## Rb$_6$AmO$_6$ (R$\bar{3}$)
r2SCAN meta-GGA results
nearest neighbours (Am–O): 2.11 Å
nearest neighbours (Rb–O): 2.73 Å

## Zr$_2$MoIr (Fm$\bar{3}$m)
r2SCAN meta-GGA results
nearest neighbours (Zr–Ir): 2.85 Å
nearest neighbours (Zr–Mo): 2.85 Å

## Y$_9$Al$_5$S$_{21}$ (R3)
r2SCAN meta-GGA results
nearest neighbours (Al–S): 2.23 Å
nearest neighbours (Y–S): 2.72 Å

## Na2PdSeS (Cmc21)
r2SCAN meta-GGA results
nearest neighbours (Pd–S): 2.38 Å
nearest neighbours (Pd–Se): 2.47 Å
nearest neighbours (Na–S): 2.84 Å
nearest neighbours (Na–Se): 2.95 Å

## V$_6$MoAl (Pm$\bar{3}$)
r2SCAN meta-GGA results
nearest neighbours (V–V): 2.38 Å
nearest neighbours (V–Mo): 2.68 Å
nearest neighbours (V–Al): 2.69 Å

## BaCuSn2 (Cmmm)
r2SCAN meta-GGA results
nearest neighbours (Cu–Sn): 2.63 Å
nearest neighbours (Ba–Sn): 3.59 Å

## PuH$_2$Cl (R$\bar{3}$m)
r2SCAN+rVV10 results
nearest neighbours (Pu–H): 2.21 Å
nearest neighbours (H–Cl): 2.82 Å

## KSeO$_2$Cl (P2$_1$/m)
r2SCAN meta-GGA results
nearest neighbours (Se–O): 1.64 Å
nearest neighbours (Se–Cl): 2.55 Å
nearest neighbours (K–O): 2.84 Å

## SrNiSn3 (Cmmm)
r2SCAN meta-GGA results
nearest neighbours (Ni–Sn): 2.53 Å
nearest neighbours (Sr–Sn): 3.40 Å

## Ra$_2$V$_3$HP$_6$O$_{22}$ (P$\bar{1}$)
r2SCAN+U results
nearest neighbours (H–O): 1.19 Å
nearest neighbours (P–O): 1.50 Å
nearest neighbours (V–O): 1.93 Å
nearest neighbours (Ra–O): 2.75 Å

## LaMgReO$_6$ (P312)
r2SCAN meta-GGA results
nearest neighbours (Re–O): 1.87 Å
nearest neighbours (Mg–O): 2.05 Å
nearest neighbours (La–O): 2.44 Å

## UHSeS (R3m)
r2SCAN+rVV10 results
nearest neighbours (U–H): 2.18 Å
nearest neighbours (U–S): 2.69 Å
nearest neighbours (H–Se): 2.79 Å

## K$_2$Np$_2$Se$_5$ (Cmce)
r2SCAN+rVV10 results
nearest neighbours (Np–Se): 2.84 Å
nearest neighbours (K–Se): 3.23 Å

## LaCoCuSi$_2$ (I$\bar{4}$m2)
r2SCAN meta-GGA results
nearest neighbours (Co–Si): 2.39 Å
nearest neighbours (Cu–Si): 2.39 Å
nearest neighbours (La–Si): 3.17 Å

## Y$_5$RuIr$_4$ (P4/mmm)
r2SCAN meta-GGA results
nearest neighbours (Y–Ru): 2.94 Å
nearest neighbours (Y–Ir): 2.95 Å

## RbSrInO$_3$ (Cmcm)
r2SCAN meta-GGA results
nearest neighbours (In–O): 2.05 Å
nearest neighbours (Sr–O): 2.34 Å
nearest neighbours (Rb–O): 3.03 Å

## nitrate of potash-III
r2SCAN meta-GGA results
nearest neighbours (N–O): 1.25 Å
nearest neighbours (K–O): 2.79 Å

## Ni$_{14}$AlSi (P4/mmm)
r2SCAN meta-GGA results
nearest neighbours (Ni–Ni): 2.45 Å
nearest neighbours (Ni–Si): 2.46 Å
nearest neighbours (Ni–Al): 2.47 Å

## RbRaUO$_4$ (I4mm)
r2SCAN+U results
nearest neighbours (U–O): 2.04 Å
nearest neighbours (Ra–O): 2.74 Å
nearest neighbours (Rb–O): 2.81 Å

## Zn3Al24O40 (Cm)
r2SCAN meta-GGA results
nearest neighbours (Al–O): 1.74 Å
nearest neighbours (Zn–O): 1.87 Å

## K$_2$AsHF$_6$ (P1)
r2SCAN meta-GGA results
nearest neighbours (H–F): 1.06 Å
nearest neighbours (As–F): 1.77 Å
nearest neighbours (K–F): 2.58 Å

## Ag2HfF6 (P21/c)
r2SCAN meta-GGA results
nearest neighbours (Hf–F): 2.00 Å
nearest neighbours (Ag–F): 2.39 Å

## NaTlPtO4 (Imma)
r2SCAN meta-GGA results
nearest neighbours (Pt–O): 2.01 Å
nearest neighbours (Na–O): 2.22 Å
nearest neighbours (Tl–O): 2.26 Å

## YScZr$_2$As$_4$ (P2/m)
r2SCAN meta-GGA results
nearest neighbours (Zr–As): 2.72 Å
nearest neighbours (Sc–As): 2.77 Å
nearest neighbours (Y–As): 2.82 Å

## RhAl$_7$ (Fm$\bar{3}$m)
r2SCAN meta-GGA results
nearest neighbours (Al–Al): 2.77 Å
nearest neighbours (Rh–Al): 2.77 Å

## FeIrSb2Ti2 (R3m)
r2SCAN meta-GGA results
nearest neighbours (Fe–Sb): 2.54 Å
nearest neighbours (Ti–Fe): 2.60 Å
nearest neighbours (Ti–Ir): 2.62 Å

## BaLaCuSe$_3$ (Pnma)
r2SCAN+rVV10 results
nearest neighbours (Cu–Se): 2.45 Å
nearest neighbours (La–Se): 2.96 Å
nearest neighbours (Ba–Se): 3.27 Å

## La$_2$PdGa$_7$ (P4mm)
r2SCAN meta-GGA results
nearest neighbours (Pd–Ga): 2.47 Å
nearest neighbours (Ga–Ga): 2.48 Å
nearest neighbours (La–Ga): 3.27 Å

## Ca2MgAu3Zn4 (P-4m2)
r2SCAN meta-GGA results
nearest neighbours (Au–Zn): 2.54 Å
nearest neighbours (Mg–Zn): 2.69 Å
nearest neighbours (Ca–Au): 3.14 Å

## HfAgZn (P4/nmm)
r2SCAN meta-GGA results
nearest neighbours (Ag–Zn): 2.67 Å
nearest neighbours (Hf–Zn): 2.93 Å

## Y$_5$Pt$_2$ (C2/c)
r2SCAN meta-GGA results
nearest neighbours (Y–Pt): 2.79 Å

## ThMgCu$_2$Si$_2$ (P$\bar{3}$m1)
r2SCAN meta-GGA results
nearest neighbours (Cu–Si): 2.40 Å
nearest neighbours (Mg–Cu): 2.73 Å
nearest neighbours (Th–Si): 3.05 Å